First-principles data

## ZrHfN2 (P-6m2)
PW91 results
density of states within about 0.2 eV of the Fermi level: 0.270 states/eV per atom

## Mg$_{2}$Cd$_{2}$Se$_{3}$Te (Cm, no. 8)
PBE+D3(BJ) results
energy of formation: -0.8 eV/atom

## GaBP$_{2}$ (R3m, no. 160)
PBEsol+D3(BJ) results
energy of formation: -0.1 eV/atom

## Sn$_{4}$GeSi$_{7}$ (Cm, no. 8), ε_[010] = -1%, uniaxial
r²SCAN results
calculated band gap: 0.0 eV

## Cu2InGaO4 (C2/m), at 7.5 GPa
mBJ results
remark: doubtful
hole mass (harmonic mean over directions): 3.266 m_e

## ScSb3Se4Te2 (R3m)
MACE-MPA-0+D3(BJ) (machine-learned potential) results
shear modulus (Hill average): 17.01 GPa
Young's modulus (Hill average): 43.24 GPa

## AgCrSeTe (R3m), -1.5% biaxial strain in the (0001) plane
GGA-PBEsol results
volume: 22 Å³/atom

## BaSrAs$_{4}$O$_{12}$ (P2/m, no. 10)
GGA-PBE results
mean distance from the As site to its 6 nearest neighbours: 1.874 Å